- tetragonal B₂AsSb (P4̄m2), biaxial ε_∥ = -2%, (001) plane: DFT (r2SCAN) (remark: without LO-TO splitting) highest zone-center phonon 704 cm⁻¹
- trigonal Ge₇Si (P3m1), -2.25% uniaxial strain parallel to [112̄0]: DFT-LDA (remark: doubtful: differences from other cells or methods may come from unequal k-meshes, smearings or other settings; without LO-TO splitting) highest zone-center phonon 402 cm⁻¹
- cubic zirconium oxide (Fm3̄m), pressurized to 6 GPa: SevenNet-0 (machine-learned potential) (remark: without LO-TO splitting) highest zone-center phonon 568 cm⁻¹; vs measured: ZrO2 (monoclinic, P21/c) at ambient pressure: highest zone-centre phonon 757 cm⁻¹ (highest Raman-active mode, Raman spectroscopy)
- MoSTe (R3m): PBE+D3(BJ) (remark: without LO-TO splitting) highest zone-center phonon 410 cm⁻¹